Calculated properties

single Bi adatom on uncoated NiAl(110) | r²SCAN+rVV10 | adatom–Ni bond length (shortest) at the most stable site 2.63 angstrom | vertical adatom height in the most favourable adsorption site, referenced to the clean surface's outermost atom 2.03 angstrom | q$_{Bader}$ at the most stable adsorption site -0.23 e | absolute Hirshfeld spin moment of the adatom at its most stable site 0.00 μB
single N adatom on the Ni(100) surface | RPBE | adatom–Ni bond length (shortest) at the most stable site 1.85 angstrom | vertical adatom height in the most favourable adsorption site, referenced to the clean surface's outermost atom 0.47 angstrom | q$_{Bader}$ at the most stable adsorption site -1.02 e | absolute Hirshfeld spin moment of the adatom at its most stable site 0.03 μB
single hafnium adatom on the bare NiSi(010) surface indexed in the Pnma setting with b as the smallest lattice parameter | r²SCAN+rVV10 (remark: a lower site may have been missed; the thin slab distorts; the surface is metastable, as it has a lower form) | closest Ni separation at the diffusion saddle point (lowest-barrier hop) 2.55 angstrom | height h at the TS of the most favorable hop, above the top atom of the clean surface 0.84 angstrom | net Bader charge at the saddle point of the lowest-energy hopping path 1.48 e | absolute Hirshfeld spin moment of the adatom at the saddle point of the easiest hop 0.00 μB